First-principles data

crystal, symmetry, functional, remark, E_f [eV/atom]
Sc2TiRu3Si3, Amm2, hybrid DFT (HSE06), doubtful: it includes the strain energy of another functional's geometry, -1.06